Simulation summary

| Formula | Space group | System | Functional | Remark | Vertical emission energy for recombination of a conduction band electron with the defect in charge state 0 [eV] |
|---|---|---|---|---|---|
| monoclinic HfO2 | P21/c | La on Hf's site next to Zr on Hf's site, net spin 1 μB at charge 0 and 0 μB at charge -1 | HSE06 | such energies were too low in their lab check | 3.41 |